First-principles data

Task: estimate the ωB97X-D3(BJ) result for gaseous PdH2⁻ (doublet, anion of: palladium dihydride).
Answer: Pd-H distance (center to ligand) 1.705 Å and H-Pd-H angle 180 degrees

Task: estimate the HISS result for an O vacancy near the interface of amorphous Al2O3 on amorphous In3GaZn2O8 (1.4 Å into the amorphous Al2O3 from interface 2, total charge 0, reaction: the O vacancy + H2 → 2 H on its cations) (remark: one path at one site in one model; not checked against measurements).
Answer: energy of the transition state relative to the neutral site alone and H2 in the gas 1.62 eV and energy of the final state relative to the neutral site alone and H2 in the gas -0.89 eV

Task: estimate the r2SCAN+rVV10 result for one NH3 molecule in a-SiBCN (8 at.% H, Si28B24N54C8H10 supercell) (most stable site in a single supercell, center 2.24 Å from the nearest unperturbed host atom, shortest guest–host distance d(N–Si) = 2.05 Å, static) (remark: the glass is a bond-switching model; for the intact gas, which may also react with the glass).
Answer: harmonic wavenumber of the guest with the glass held still (highest mode) 3460 cm-1, harmonic wavenumber of the guest with the glass held still (2nd highest mode) 3430 cm-1, harmonic wavenumber of the guest with the glass held still (3rd highest mode) 3340 cm-1, harmonic wavenumber of the guest with the glass held still (4th highest mode) 1650 cm-1, harmonic wavenumber of the guest with the glass held still (5th highest mode) 1620 cm-1 and harmonic wavenumber of the guest with the glass held still (6th highest mode) 1320 cm-1

Task: estimate the HSE06 on r2SCAN geometries result for an O atom (bonded to 2 In, 1 Ga and 1 Zn; 3.46 Å from the defect) at an O vacancy holding two H (charge +2; as one H on metal and a hydroxyl; the missing O was bonded to 3 In and 1 Ga; nearest metals Ga at 1.9 Å, In at 2.3 Å, In at 2.4 Å, In at 2.6 Å and In at 3.5 Å) in amorphous InGaZnO4 of low density (5.53 g/cm³) (remark: such values missed their lab check; a learned potential made the glass; includes a lasting rearrangement of the glass).
Answer: quadrupole coupling C_Q of ¹⁷O 2.02 MHz

Task: estimate the BEEF-vdW on rescaled rev-vdW-DF2 geometries result for H out-diffusion at Si-terminated IrSi(011) (axes b < a < c, 1.3 H atoms/nm², from its most stable site up to 2.15 Å deep to that on the surface) (remark: not checked against measurements).
Answer: overall barrier (without zero-point energy) 0.23 eV

Q: What does rev-vdW-DF2 give for CH3CC adsorbed on Si-terminated PtSi(011) (axes b < a < c)?
A: The shortest bond from adsorbate C to surface Si is 1.80 Å, the longest C-C bond length within the adsorbate is 1.45 Å and the C-H bond length within the adsorbate is 1.10 Å.

Q: What does HSE06-D3//r2SCAN+rVV10 give for aniline adsorbed on bare β-Ga2O3(010) (coverage 0.73 per nm², intact) (remark: the surface is metastable, as it has a lower form)?
A: The adsorption energy (negative if bound) is -2.30 eV.

Q: What does rev-vdW-DF2 give for Sn(NMe2)4 adsorbed on bare NiAl(110) (associative (non-dissociative) adsorption at 1.08 nm⁻²) (remark: the same calculation in r2SCAN+rVV10 missed its lab check; partly dissociated, with a bond stretched by over 18%)?
A: The adsorption energy (negative if bound) is -3.22 eV.

Q: What does LAK on r2SCAN geometries give for an O atom (bonded to 2 Ga and 1 Zn; 3.95 Å from the defect) at an O vacancy (charge +2; the missing O was bonded to 2 Ga and 1 Zn; nearest metals Zn at 2.6 Å, Ga at 2.9 Å, Ga at 3.0 Å, Ga at 3.1 Å and Ga at 3.2 Å) in Ga-Zn-O in the amorphous phase (Ga:Zn at. ratio 2:1) (remark: such values missed their lab check; a learned potential made the glass)?
A: The quadrupole coupling C_Q of ¹⁷O is 4.68 MHz.

Task: estimate the r2SCAN meta-GGA result for the H_O defect, a single H in place of O, in a-In2O3 (q = +1, H–In = 1.88 and 2.17 Å, nearest O at 2.81 Å from H) (remark: a learned potential made the glass; this method's wavenumbers just missed their lab check).
Answer: highest harmonic wavenumber of H 1191 cm-1 and Bader charge of H -0.46 e

Q: What does HSE06-D3(BJ)//r2SCAN+rVV10 give for the ligand transfer O* + Hacac → O-H* + acac*, which hands acac to a top Mg atom (originally bonded to 5 O) on clean MgO(100) surface (cell area 1.41 nm²) (remark: not checked against measurements)?
A: The adsorption energy before reaction (negative if bound) is -1.07 eV and the reaction energy (from the separated reactants to the product) is -1.56 eV.

Q: What does rev-vdW-DF2 give for a single Pd adatom on bare GaN(10-10) (remark: the same calculation in r2SCAN+rVV10 missed its lab check on metal adatoms)?
A: The adsorption energy from the free atom (negative if bound) is -2.710 eV.

Task: estimate the RPBE//rev-vdW-DF2 result for the conversion of adsorbed Al(C2H5)3Cl and adsorbed TaCl4 into adsorbed Al(C2H5)2Cl and adsorbed Ta(C2H5)Cl4 on Al-terminated Al3Ta(110) (remark: the program warned about an electronic state; the surface itself rearranges).
Answer: activation barrier from the separately adsorbed reactants 1.96 eV

Q: What does r2SCAN meta-GGA give for oxygen at an interstitial site in Hf (P63/mmc, no. 194) (p(H2O) = p(H2) = 1 bar, assuming no compound formation) (remark: this method missed its lab check on heats of solution; beyond the dilute limit, so only a formal value)?
A: The log10 of the solubility in O atoms per host atom (100 °C) is 47.9, the log10 of the solubility in O atoms per host atom (400 °C) is 25.7 and the log10 of the solubility in O atoms per host atom (800 °C) is 15.5.

Task: estimate the LDA on r2SCAN+rVV10 geometries result for Mg-for-Zr substitution at the (010)-plane 180° ferroelectric domain wall in o-phase (Pca2_1) ZrO2 (tetragonal order reversed and polar layers in registry across the DW (local Pbca structure), defect charge -2, site (0, 0, 0) of the nonpolar reference cell, 1 defect/54 Å² of DW) (remark: not checked against measurements; uncorrected for its images' field, which can attract the wall).
Answer: binding energy to the wall (positive if they attract) 0.035 eV and size of its energy difference between the two domains 0.001 eV

Q: What does rev-vdW-DF2 give for Hf(NEtMe)4 adsorbed on Ru(0001), with a full layer of H in fcc hollows (coverage 0.63 per nm², reacted: HfC12H33N4 (with H from the surface, unbound)) (remark: not checked against measurements; other products may be lower)?
A: The reactive adsorption energy from the gas (negative if exothermic) is -1.36 eV.

Q: What does LC-ωPBE-D3(BJ)/SMD//B3LYP-D4 give for the Sn-N bond-breaking reaction in wet etching of an oxidized tin nitride surface (modeled as the cluster Sn(OH)3-NHSn(OH)3) by aqueous HF (pathway with the entering group first bound to the metal, at 1 M etchant with 3 more explicit waters) (remark: this method missed its lab check; the change with temperature is unreliable; the metal has fewer neighbors than in many solids, so may react far more easily than its film; the metal may hold too few waters; ωB97M-V's barriers on metals are below measured ones; forms with a further bridge, which can be much lower, were left out)?
A: The log10 of the Eyring rate per bond in s⁻¹ (80 °C, 1 mol/L of etchant) is 4.3.

Q: What does r2SCAN+rVV10 give for an anatase cell of 8 TiO2 units with 1 of its titanium atoms replaced by hafnium (-2% biaxially strained (101) film, Cm structure) (remark: not checked against measurements)?
A: The effective coordination number of Hf is 5.9, the largest displacement of Hf from its ideal site is 0.08 Å and the largest displacement of O from its ideal site is 0.17 Å.

Task: estimate the r2SCAN+rVV10 result for the reaction Si-Si + NH3 → Si-NH2 + H-Si of one molecule with one Si-Si bond in hydrogenated amorphous SiC with 42 atomic percent hydrogen (simulated as Si40C44H60) (attack on one representative Si center with 1 H, 2 C and 1 Si neighbors, breaking its 2.31 Å bond to Si with 2 C and 2 Si neighbors at 103°, 113° and 114° to that bond) (remark: this method missed its lab check on reaction energies; the glass is a bond-switching model).
Answer: reaction energy (from the free gas and the empty glass, negative if favourable) 0.93 eV

Q: What does DFT-LDA give for Sc,F-codoped polar orthorhombic HfO2 (Pca2₁) with Sc on 6.25% of cation sites and F on 3.12% of anion sites (mechanically free, single SQS configuration Hf30Sc2O62F2, uniform polarization flip, spacer layers turn polar and polar layers turn into spacers) (remark: not checked against measurements)?
A: The energy of the reversed state relative to the start, with the dopants left in place is 35.8 meV per formula unit and the spontaneous polarization (half the charge switched along c) is 54.7 μC/cm².

Q: What does r2SCAN+rVV10 give for the Mo/o-Hf0.5Zr0.5O2/Mo stack in short circuit ((001)-oriented Pca2_1 film, (110)-oriented metal) (8 cation planes thick, ordered alloy, bcc Mo strained to fit the film, abrupt single-domain model, polarization counted from cubic fluorite, with Ti in place of all the outermost cations at its top interface, polarized away from the top interface, at the interface that the polarization points toward) (remark: not checked against measurements)?
A: The distance from the film's outermost cations to the electrode's first plane is 2.56 Å, the buckling of the electrode's first plane is 0.35 Å, the Bader charge of the nearer half of the electrode is 0.24 e/nm², the mean Bader charge of the film's outermost O is -1.26 e and the greatest height of the film's O beyond its outermost cations is 1.10 Å.

Task: estimate the r2SCAN meta-GGA result for GaAs (F-43m) with Si on 6.25% of the As sites (1.4×10²¹ cm⁻³) (periodic array of neutral dopants, at the undoped r2SCAN lattice, no spin-orbit coupling) (remark: not checked against measurements).
Answer: Fermi level below the valence band edge (undoped host with as many holes in jellium) 0.346 eV

Task: estimate the a collision-limit estimate on ωB97M-V//PBE0-D3(BJ) result for the gas-phase reaction SiH3(CH2tBu) → SiH3 + CH2tBu (remark: not checked against measurements).
Answer: log10 of an upper bound on the high-pressure rate constant in s⁻¹ (200 °C) -20.5, log10 of an upper bound on the high-pressure rate constant in s⁻¹ (300 °C) -13.5 and log10 of an upper bound on the high-pressure rate constant in s⁻¹ (400 °C) -8.6

Q: What does DD-PBE0 give for the H2O/2OH defect from one additional water molecule in amorphous In-Ga-Zn-O (cation composition 5:1:6) (at a site beside a void where it rests at charge 0 as two hydroxyls, with O bonded to Zn at 2.01 Å, Zn at 2.18 Å, In at 2.21 Å, and O bonded to Ga at 2.04 Å, In at 2.35 Å, Zn at 2.38 Å) (remark: a learned potential made the glass; not checked against measurements, and a related check on crystals missed; one site in one model; includes a lasting rearrangement of the glass)?
A: The energy as two hydroxyls less that as the whole molecule is -0.53 eV.